We ran vdW-DF3-opt1 on tetragonal YScGa$_{2}$N$_{4}$ [P4/mmm, no. 123] and found that its density of states within about 0.2 eV of the Fermi energy is 0.126 states/eV per atom.
When tetragonal Co$_{2}$NbSi$_{2}$ [I4/mmm, no. 139] is calculated with LDA, the density of states within about 0.2 eV of the Fermi energy is 0.485 states/eV per atom.